Within DD-PBE0 on HSE06 geometries, S on P's site next to a vacancy of Ga in zinc-blende GaP (F-43m) (charge 0, spin 1, about C3v symmetry, nucleus: P with 4 Ga at 2.36 to 2.37 Å, 3.91 Å from the atom with the most spin, mean of 3 alike) (remark: the isotropic part lacks core polarization) is found to have an A<sub>iso</sub>(³¹P) of 9.51 MHz and a b(³¹P) (A∥ = a + 2b) of 6.63 MHz.
A pair made of a Sn substitutional on In and a P vacancy in InP (charge +1, spin 1/2, about Cs symmetry, nucleus: P with 4 In at 2.55 to 2.58 Å, 2.55 Å from the atom with the most spin, mean of 2 alike) was studied in r2SCAN on HSE06 geometries (remark: this charge is never the stable one; the isotropic part lacks core polarization), where its A<sub>iso</sub>(³¹P) equals 98.1 MHz and its b(³¹P) (A∥ = a + 2b) equals 16.4 MHz.
C on N's site next to P on Si's site in Si2N2O (Cmc21) (charge +1, spin 1/2, about C1 symmetry, nucleus: P with 1 O at 1.56 Å, 2 N at 1.63 to 1.65 Å and 1 C at 1.73 Å, part of the defect, 1.73 Å from the atom with the most spin) was studied in hybrid DFT (HSE06) (remark: the isotropic part lacks core polarization), where its A<sub>iso</sub>(³¹P) equals -82.4 MHz and its b(³¹P) (A∥ = a + 2b) equals 3.91 MHz.
A pair made of a P substitutional on Si and a Ti substitutional on Si in β-Si<sub>3</sub>N<sub>4</sub> (charge -2, spin 1/2, about C1 symmetry, nucleus: P with 3 N at 1.66 to 1.77 Å, part of the defect, 3.25 Å from the atom with the most spin) was studied in hybrid DFT (HSE06) (remark: the isotropic part lacks core polarization), where its A<sub>iso</sub>(³¹P) equals 42.8 MHz and its b(³¹P) (A∥ = a + 2b) equals 6.25 MHz.